First-principles data

According to DFT (PBEsol), HgMg₃S₄ [Cmmm] (remark: without LO-TO splitting) has an ω_max(Γ) of 319 cm^-1.
At the HSE06+D3(BJ) level, C₆H₄ClNO₂ [P1] (at 4 GPa) shows a frequency of the lowest Γ-point optical mode (negative values denote imaginary frequencies) of 85.64 cm^-1.